With TASK, we obtain for a silicon monovacancy near the interface of SiO2 with the (111) face of silicon (8.0 Å on the Si side of interface 1, site bonded to 4 Si atoms) (remark: one site in one model; the same calculation in HSE06 missed its lab check) a trap energy ET − EV for the 0/-2 transition, referenced to the Si valence band of 0.75 eV.
With HSE, we obtain for a regular Si-Si bond with added OH near the interface of Si4O5N2 on Si(001) (in the silicon, 1.0 Å away from interface 1) (remark: one site in one model; one charge is only metastable; a lower structure may be missing; its rebonding leaves an atom further out short of a bond; the defect moves or rebonds away from this site; this method missed its lab check) a trap energy ET − EV for the +1/0 transition, referenced to the Si valence band of 1.67 eV.
With HSE, we obtain for interstitial H near the interfaces of HfO2 over SiO2 on Si(110) (3.4 Å into Si from interface 1, upper Si(110)/SiO2 interface, 2 Si bonds at q = +1, 1 Si bonds at q = -1) (remark: one site in one model; a metastable level; its depth differs with its charge; this method missed its lab check) a trap energy ET − EV for the 0/-1 transition, referenced to the Si valence band of 0.82 eV, a (0/-1) charge transition level below the CBM of Si of 0.31 eV, a Fermi level above the amorphous SiO2 VBM at which charge states 0 and -1 have equal formation energy of 4.37 eV, a trap level (0/-1) below EC of a-SiO2 of 3.11 eV, a Fermi level above the amorphous HfO2 VBM at which charge states 0 and -1 have equal formation energy of 3.68 eV and a trap level (0/-1) below EC of a-HfO2 of 1.87 eV.
With HISS, we obtain for a Si vacancy plus 2 H atoms near the interface of Si3N4 on an Si(001) substrate (in the silicon, 1.2 Å away from interface 1) (remark: one site in one model; one charge is only metastable; the same calculation in HSE06 missed its lab check) a trap energy ET − EV for the -1/-2 transition, referenced to the Si valence band of 1.85 eV.
Calculations on As replacing the dangling-bond Si (backed by two Si and one O) near Al2O3 on Si(001) (in the silicon layer, 0.6 Å away from interface 2 with Al2O3, bottom (001) face) with r²SCAN (remark: one site in one model; the same calculation in HSE06 missed its lab check) yield a trap energy ET − EV for the -1/-2 transition, referenced to the Si valence band of 0.72 eV.
Calculations on a Si vacancy near the interface of HfO2 on Si(001) (3.1 Å into the Si from interface 1, the upper (001) face of Si against HfO2) with HSE (remark: one site in one model; one charge is only metastable; includes a wider rearrangement of the stack; this method missed its lab check) yield a trap energy ET − EV for the 0/-1 transition, referenced to the Si valence band of 1.23 eV.